Compound; Case; Functional; Remark; Result
Sc-terminated ScSi(010) surface with one Sc atom at 2.6 Å depth replaced by In; in the c < a < b setting; BEEF-vdW on rescaled rev-vdW-DF2 geometries; "the same calculation in rev-vdW-DF2 missed its lab check on pure metals; run without spin, though it may be magnetic"; "E_subst for In replacing Sc, with μ(In) = E(InH3, gas) − (3/2)E(H2, gas) and μ(Sc) = E(solid Sc) per atom 0.87 eV; solute segregation energy (zero at the corresponding site 4.8 Å deep, negative where this site is more stable) 0.02 eV"
one scandium atom incorporated on the platinum sublattice of PtSi at 4.0 Å below the silicon-terminated (011) face; shortest axis b, longest axis c; BEEF-vdW on rescaled rev-vdW-DF2 geometries; the same calculation in rev-vdW-DF2 missed its lab check on pure metals; E_sub (Sc replacing Pt, solid Sc and Pt as references) 0.35 eV
Al-terminated Al3Ta(110) surface with one Al atom at 1.1 Å depth replaced by Ir; -; rev-vdW-DF2; this method missed its lab check on pure metals; "E_sub (Ir replacing Al, solid Ir and Al as references) -0.15 eV; solute segregation energy (zero at the corresponding site 4.0 Å deep, negative where this site is more stable) -0.72 eV"
Sb in place of one Mo atom 5.2 Å below the Mo(111) surface; -; RPBE on rescaled rev-vdW-DF2 geometries; the same calculation in rev-vdW-DF2 missed its lab check on pure metals; E_subst for Sb replacing Mo, with μ(Sb) = E(SbH3, gas) − (3/2)E(H2, gas) and μ(Mo) = E(solid Mo) per atom 0.18 eV
Si at an Ru site in a-Ru72B28; site-averaged; r²SCAN; "not checked against measurements; a learned potential made the glass"; substitution energy relative to bulk Si and bulk Ru -0.88 eV
Ni-doped Ru(10-11) (one substitutional dopant, site 4.4 Å below the surface); -; BEEF-vdW on rescaled rev-vdW-DF2 geometries; the same calculation in rev-vdW-DF2 missed its lab check on pure metals; energy change on replacing one Ru with Ni (solid Ru and ferromagnetic solid Ni reservoirs) 0.36 eV
substitutional Ag replacing one Si atom at a depth of 0.6 Å beneath the Si-terminated hexagonal MoSi2(10-11) surface; -; rev-vdW-DF2; this method missed its lab check on pure metals; "E_sub (Ag replacing Si, solid Ag and Si as references) 0.92 eV; solute segregation energy (zero at the corresponding site 4.5 Å deep, negative where this site is more stable) -1.50 eV"
Al-terminated NiAl(100) surface with one Al atom at 2.9 Å depth replaced by Br; -; rev-vdW-DF2; "this method missed its lab check on pure metals; the clean slab may be magnetic; run without spin, though it may be magnetic"; formation energy of substitutional Br on the Al site relative to HBr(g) − 1/2 H2(g) and Al(s) 3.96 eV
La on Ru's site in amorphous Ru46W28N26; mean over sites; PBEsol on r2SCAN geometries; "not checked against measurements; a learned potential made the glass; only 2 sites gave a value"; substitution energy relative to bulk La and bulk Ru 0.03 eV
Bi at an Ti site in a-Ti35Al15N50; site-averaged; r²SCAN; "not checked against measurements; a learned potential made the glass"; substitution energy relative to bulk Bi and bulk Ti 5.24 eV
substitutional Rh at the Ti site 0.6 Å below the Si/Ti-terminated C54-TiSi2(131) surface; unit cell with a < b < c; RPBE on rescaled rev-vdW-DF2 geometries; the same calculation in rev-vdW-DF2 missed its lab check on pure metals; "E_sub (Rh replacing Ti, solid Rh and Ti as references) -0.38 eV; solute segregation energy (zero at the corresponding site 4.6 Å deep, negative where this site is more stable) -0.66 eV"
Nb at an Ti site in a-TiB2; site-averaged; RPBE on r2SCAN geometries; "not checked against measurements; a learned potential made the glass"; substitution energy relative to bulk Nb and bulk Ti 0.47 eV
S substituting for one Co atom in the top layer of Co/Si-terminated CoSi2(110); S does not stay on-site when relaxed; RPBE on rescaled rev-vdW-DF2 geometries; the same calculation in rev-vdW-DF2 missed its lab check on pure metals; "substitutional defect formation energy E_f (μ_S from gas-phase H2S minus H2, μ_Co from the ferromagnetic elemental solid) 0.28 eV; solute segregation energy (zero at the corresponding site 3.8 Å deep, negative where this site is more stable) -2.16 eV"
Nb incorporated at one Si lattice site lying 4.2 Å under the mixed Ru/Si termination of CsCl-type RuSi(110); -; rev-vdW-DF2; this method missed its lab check on pure metals; E_sub (Nb replacing Si, solid Nb and Si as references) 0.54 eV
Bi at an Ti site in a-Ru50Ti50; site-averaged; r²SCAN; "not checked against measurements; a learned potential made the glass; only 1 site gave a value"; substitution energy relative to bulk Bi and bulk Ti 2.02 eV
Hf in place of one Ti atom 2.2 Å below the TiN(100) surface; -; r2SCAN+rVV10 on rescaled rev-vdW-DF2 geometries; the same calculation in rev-vdW-DF2 missed its lab check on pure metals; "E_sub (Hf replacing Ti, solid Hf and Ti as references) 0.46 eV; solute segregation energy (zero at the corresponding site 4.2 Å deep, negative where this site is more stable) 0.25 eV"
S_Si defect 3.4 Å beneath the Si/Ti-terminated (210) surface of TiSi; cell axes ordered b < c < a; rev-vdW-DF2; this method missed its lab check on pure metals; "ΔE for host + H2S(g) → host with S replacing one Si + H2(g) + Si(s) -0.13 eV; solute segregation energy (zero at the corresponding site 5.0 Å deep, negative where this site is more stable) -0.10 eV"
Bi at an Ta site in a-Ru37Ta37N26; site-averaged; PBEsol on r2SCAN geometries; "not checked against measurements; a learned potential made the glass; only 2 sites gave a value"; substitution energy relative to bulk Bi and bulk Ta 3.17 eV
In substituted for one Ta atom 3.7 Å beneath the N-terminated (10-11) surface of ε-TaN; -; rev-vdW-DF2; "this method missed its lab check on pure metals; metastable, as a structure with a displaced host atom lies lower"; E_subst for In replacing Ta, with μ(In) = E(InH3, gas) − (3/2)E(H2, gas) and μ(Ta) = E(solid Ta) per atom 3.13 eV
Zn at an Ti site in a-TiB2; site-averaged; r²SCAN; "not checked against measurements; a learned potential made the glass"; substitution energy relative to bulk Zn and bulk Ti 2.72 eV
Ge_Ni defect 3.3 Å beneath the Ni/Si-terminated (010) surface of NiSi; shortest axis b, longest axis c; r2SCAN+rVV10 on rescaled rev-vdW-DF2 geometries; the same calculation in rev-vdW-DF2 missed its lab check on pure metals; "E_sub (Ge from Ge(s), Ni to FM Ni(s)) 3.21 eV; solute segregation energy (zero at the corresponding site 5.0 Å deep, negative where this site is more stable) -0.11 eV"
Rh-doped Pt(111) (one substitutional dopant, site 2.3 Å below the surface); -; BEEF-vdW on rescaled rev-vdW-DF2 geometries; the same calculation in rev-vdW-DF2 missed its lab check on pure metals; "E_sub (Rh replacing Pt, solid Rh and Pt as references) -0.04 eV; solute segregation energy (zero at the corresponding site 4.6 Å deep, negative where this site is more stable) 0.00 eV"
H in place of one Al atom in the top plane of the Al/Ru-terminated RuAl(110) surface; H sits at the side of the vacancy, whose formation is included; rev-vdW-DF2; this method missed its lab check on pure metals; "E_subst(H_Al) relative to ½ H2(g) and Al(s) 2.56 eV; solute segregation energy (zero at the corresponding site 4.2 Å deep, negative where this site is more stable) -1.36 eV"
Sb at an Ti site in a-Ti42Si8N50; site-averaged; PBEsol on r2SCAN geometries; "not checked against measurements; a learned potential made the glass"; substitution energy relative to bulk Sb and bulk Ti 4.31 eV